Calculated properties

| Formula | Symmetry | Method | Result |
|---|---|---|---|
| ordered W0.6Mo0.4Cl3 | C2/m, No. 12 | r2SCAN+U+rVV10 | crystal density 4.39 g/cm³; formation energy with respect to competing phases 0 meV/atom |
| Fe5CoGe6 | P2/m, No. 10 | r2SCAN | crystal density 7.40 g/cm³; formation energy with respect to competing phases 77 meV/atom; cohesive energy 4.27 eV atom⁻¹; density of states at the Fermi energy 0.46 per eV per atom |